Simulation summary

potassium iridium sulfide KIrS2, (11-20)-oriented film, thickness ≈ 11 Å, indices referred to the ordered cell | DFT-LDA | VBM depth below vacuum 3.64 eV
Ta4Ru intermetallic (space group I4/m), (110) surface, slab thickness = 10.2 Å | r2SCAN+D3(BJ)-ATM | electron work function 4.07 eV
hafnium selenide Hf2Se3 (space group C2/c), (010) surface, slab thickness = 11.1 Å | DFT-LDA | electron work function 4.32 eV
gold silver antimonide Au4Ag7Sb (space group C2/m), neutral missing silver atom (v_Ag) (site 3 of 4), 36 atoms per supercell, pure elements as reference | r2SCAN+D3(BJ)-ATM | E_form 0.32 eV